NaBaH₃ [Pm-3m]
functional: r²SCAN
ΔHf: -0.5 eV per atom

Ag2I3Br4 [R-3m]
functional: r2SCAN, for the best-conducting or the mean polarisation
lowest plasmon energy ħω_p (highest-conductivity or averaged polarization): 1.14 eV

Li₃TiSbO₆ [C2]
functional: r²SCAN
volume per atom: 10 Å³/atom

ThNiPb [F-43m], temperature: 300
functional: Boltzmann equation in r2SCAN
r²SCAN-calculated mean κph at 300 K: 10.08 W m⁻¹ K⁻¹